## Ga4AlP2As3 (Imm2)
r²SCAN+rVV10 results
E_onset (α = 10 μm⁻¹): 2.568 eV
R(589 nm): 32.97 %
n at 589 nm: 3.694
n at 193 nm: 1.434
extinction coefficient κ (λ = 193 nm): 2.902

## Li8Se3SO16 (#3)
GW (G0W0@r²SCAN) results
E_onset (α = 10 μm⁻¹): 8.265 eV
R(589 nm): 4.801 %
n at 589 nm: 1.561
extinction coefficient κ (λ = 589 nm): 0.000
n at 193 nm: 1.687
extinction coefficient κ (λ = 193 nm): 0.000

## paratellurite (tellurium dioxide)
optPBE-vdW results
E_onset (α = 10 μm⁻¹): 3.511 eV
R(589 nm): 18.23 %
n at 589 nm: 2.490
extinction coefficient κ (λ = 589 nm): 0.000
n at 193 nm: 2.024
extinction coefficient κ (λ = 193 nm): 1.232
expt.: refractive index = 2.35

## ScGa2AlN4 (Pmm2)
r²SCAN+rVV10 results
E_onset (α = 10 μm⁻¹): 3.982 eV
R(589 nm): 17.74 %
n at 589 nm: 2.455
extinction coefficient κ (λ = 589 nm): 0.000
n at 193 nm: 2.432
extinction coefficient κ (λ = 193 nm): 1.902

## TaAlCa2O6 (#225), keeping the Sr2AlTaO6 lattice
PBEsol results
E_onset (α = 10 μm⁻¹): 4.363 eV
R(589 nm): 15.08 %
n at 589 nm: 2.269
extinction coefficient κ (λ = 589 nm): 0.000
n at 193 nm: 2.212
extinction coefficient κ (λ = 193 nm): 1.162

## Zn2CdCa3N2As2 (#6)
HSE06 results
E_onset (α = 10 μm⁻¹): 2.367 eV
R(589 nm): 29.44 %
n at 589 nm: 3.356
extinction coefficient κ (λ = 589 nm): 0.226
n at 193 nm: 1.533
extinction coefficient κ (λ = 193 nm): 1.812

## CuSrSeF (#129), under biaxial strain of +0.75% in the (001) plane
r²SCAN results
E_onset (α = 10 μm⁻¹): 2.954 eV
R(589 nm): 20.35 %
n at 589 nm: 2.640
extinction coefficient κ (λ = 589 nm): 0.099
n at 193 nm: 2.858
extinction coefficient κ (λ = 193 nm): 1.209

## POCl3 (#31)
mBJ results
E_onset (α = 10 μm⁻¹): 7.173 eV
R(589 nm): 4.038 %
n at 589 nm: 1.503
extinction coefficient κ (λ = 589 nm): 0.000
n at 193 nm: 1.669
extinction coefficient κ (λ = 193 nm): 0.077

## Pb2CdMgO4 (#25)
HSE06+D3 results
remark: doubtful: it relaxed to a cell whose proportions differ from the given one's by over 8%
E_onset (α = 10 μm⁻¹): 2.961 eV
R(589 nm): 14.66 %
n at 589 nm: 2.241
extinction coefficient κ (λ = 589 nm): 0.000
n at 193 nm: 2.107
extinction coefficient κ (λ = 193 nm): 1.019

## SnTiF6 (Fm-3m)
B3LYP results
E_onset (α = 10 μm⁻¹): 5.788 eV
R(589 nm): 5.402 %
n at 589 nm: 1.606
extinction coefficient κ (λ = 589 nm): 0.000
n at 193 nm: 2.058
extinction coefficient κ (λ = 193 nm): 1.177

## Hg2MgS3 (#8), Imm2 ordering
TASK results
E_onset (α = 10 μm⁻¹): 2.855 eV
R(589 nm): 19.20 %
n at 589 nm: 2.529
extinction coefficient κ (λ = 589 nm): 0.257
n at 193 nm: 1.831
extinction coefficient κ (λ = 193 nm): 0.303

## TlCaF3 (Pm-3m)
PBEsol results
E_onset (α = 10 μm⁻¹): 4.557 eV
R(589 nm): 8.711 %
n at 589 nm: 1.837
extinction coefficient κ (λ = 589 nm): 0.000
n at 193 nm: 2.106
extinction coefficient κ (λ = 193 nm): 0.980

## MgPbP2 (I-42d), +2.4% uniaxial strain along [001], other dimensions held
r²SCANh results
E_onset (α = 10 μm⁻¹): 1.858 eV
R(589 nm): 42.42 %
n at 589 nm: 4.292
extinction coefficient κ (λ = 589 nm): 1.345
n at 193 nm: 1.629
extinction coefficient κ (λ = 193 nm): 2.296

## Sr3BaO8 (#25), applied [001]–[100] shear of +1.12%
GW (G0W0@PBEsol) results
E_onset (α = 10 μm⁻¹): 6.753 eV
R(589 nm): 5.589 %
n at 589 nm: 1.619
extinction coefficient κ (λ = 589 nm): 0.000
n at 193 nm: 1.795
extinction coefficient κ (λ = 193 nm): 0.121

## BiSrO3 (#14), under biaxial strain of -1.5% in the (010) plane
HSE06 results
E_onset (α = 10 μm⁻¹): 2.049 eV
R(589 nm): 37.48 %
n at 589 nm: 3.973
extinction coefficient κ (λ = 589 nm): 0.830
n at 193 nm: 2.254
extinction coefficient κ (λ = 193 nm): 0.701

## cubic lanthanum aluminate
PBEsol results
E_onset (α = 10 μm⁻¹): 4.670 eV
R(589 nm): 15.23 %
n at 589 nm: 2.280
extinction coefficient κ (λ = 589 nm): 0.000
n at 193 nm: 2.498
extinction coefficient κ (λ = 193 nm): 0.600
expt.: LaAlO3 (R-3c): refractive index = 2 (single crystal, at 611 nm)